DFT results

hydroxylated anatase TiO2(001), with 4.7 terminal OH per nm², reaction O-Ti(NMe2)3* + O → O-Ti(NMe2)2(NMeCH2)* + OH (hydrogen abstraction by a radical; following O-H* + Ti(NMe2)4 → O-Ti(NMe2)3* + HNMe2; the grafted Ti is bonded to one O of the surface), 1.28 nm² cell; RPBE//r²SCAN+rVV10 (remark: not checked against measurements; its electronic state is in doubt; the starting surface has a lower form); energy of reaction between isolated reactants and isolated products: -1.14 eV
the reaction Ru(C6H6)(chd)* + O* → Ru(cyclo[CCHCHCHCHCH])(chd)* + OH* on Ru(10-11), chd: 1,3-cyclohexadiene; optB88-vdW//rev-vdW-DF2 (remark: this method puts whole depositions too far uphill; an adsorbate's ring lies on the surface, and has nearly left its metal); reaction energy for separately adsorbed reactants and products: -2.47 eV